Q: What does r2SCAN+rVV10 give for GaSe, 4 layers, AbbA CaaC BccB CbbC stacking order (stacking listed bottom to top, anions in uppercase)?
A: The lattice constant (fixed at the lone layer's) is 3.751 Å.

Task: estimate the DFT (LDA) result for a bilayer of GaSe-type GaInS2 (S-Ga-In-S from the bottom) sliding from AbbA BaaB to AbbA CbbC stacking (stacking listed bottom to top, anions in uppercase) (remark: not checked against measurements).
Answer: lattice constant (fixed at the lone layer's) 3.660 Å, change in the electrostatic potential step (vacuum above minus below) -2.9 mV, switchable 2D polarization (half the magnitude of the change in the vertical dipole per area) 0.013 pC/m, sliding barrier (out of AbbA BaaB stacking) 16.05 meV per unit cell, sliding barrier per area (out of AbbA BaaB stacking) 1.383 meV/Å² and sliding barrier (out of AbbA CbbC stacking) 14.11 meV per unit cell

Task: estimate the DFT (LDA) result for a bilayer of GaSe-type Ga2SSe (Se-Ga-Ga-S from the bottom) on GaSe sliding from AbbA BaaB to AbbA CbbC stacking (anion positions in capital letters, lowest plane first, strained to remove the lattice mismatch) (remark: not checked against measurements).
Answer: lattice constant 3.662 Å, change in the electrostatic potential step (vacuum above minus below) 1.4 mV, switchable 2D polarization (half the magnitude of the change in the vertical dipole per area) 0.006 pC/m, sliding barrier (out of AbbA BaaB stacking) 14.87 meV per unit cell, sliding barrier per area (out of AbbA BaaB stacking) 1.281 meV/Å² and sliding barrier (out of AbbA CbbC stacking) 11.13 meV per unit cell

Q: What does rev-vdW-DF2 give for 6-layer MoS2 stacked AbA CaC AbA CaC AbA BcB from the bottom up (stacking listed bottom to top, anions in uppercase) (remark: not checked against measurements)?
A: The lattice constant (fixed at the lone layer's) is 3.163 Å, the electrostatic potential step (vacuum above minus below) is -63.4 mV and the out-of-plane 2D polarization (positive upward) is -0.561 pC/m.